Calculations on Na₃Cr₃GeO₈ (No. 10) (+1% uniaxial deformation along [010]) with PBEsol yield a maximum first-shell bond length around chromium of 2.005 Å and a mean strain normal to the load axis of -0.213 %.

With rev-vdW-DF2, we obtain for CrPtTe4 (P2/m) (at 2 GPa) a maximum first-shell bond length around chromium of 2.692 Å and a volume change of -3.558 %.